With PET-OMat-S (machine-learned potential), we obtain for monoclinic InAl₃AsSb₃ (Cm) a volume of 29.8 Å³ per atom.
Calculations on cubic Mg₄AlNbO₈ (F4̄3m) with PBEsol yield a volume of 10.5 Å³ per atom.
Calculations on rhombohedral InB₃As₂Sb₂ (R3m) with r²SCAN yield a volume of 19.3 Å³ per atom.
With HSE06, we obtain for trigonal Al₂B₄As₃Sb₃ (P3m1) a volume of 18.8 Å³ per atom.
Calculations on monoclinic SnSi₄C (Cm) with r²SCAN+SOC yield a volume of 18.7 Å³ per atom.
With PBEsol, we obtain for cubic LaScF₆ (Fm3̄m) a volume of 20.3 Å³ per atom.
Calculations on tetragonal Mn₂Bi (P4/nmm) with MS-B86bl (remark: not the ground state; doubtful) yield a volume of 19.6 Å³ per atom.
Calculations on RbIr2As2 (I4/mmm) with HSEsol yield a volume of 21.9 Å³ per atom.
Calculations on ZrNb4 (C2/m) with r²SCAN+SOC yield a volume of 18.9 Å³ per atom.
Calculations on cubic YbNi₄Cd (F4̄3m) ((111) biaxial strain, ε = -3%) with r²SCAN+SOC yield a volume of 13.3 Å³ per atom.
Calculations on tetragonal LaLuS₂ (P4/mmm) with SOGGA11 yield a volume of 22.0 Å³ per atom.
With PET-MAD-S 1.6 (machine-learned potential), we obtain for NaLi5TePo2 (Imm2) a volume of 25.9 Å³ per atom.
With PBEsol, we obtain for monoclinic Cu₂Al₂SeS₃ (Pm) a volume of 23.0 Å³ per atom.
Calculations on monoclinic Zr₂CoSi₂ (C2/m) with HSE06 yield a volume of 15.7 Å³ per atom.
Calculations on YAgAl (P-6m2) with PET-OMAD-S (machine-learned potential) yield a volume of 21.0 Å³ per atom.
Calculations on monoclinic SnSi₃ (Cm) ((001) biaxial strain, ε = +1.5%) with SevenNet-0 (machine-learned potential) yield a volume of 23.8 Å³ per atom.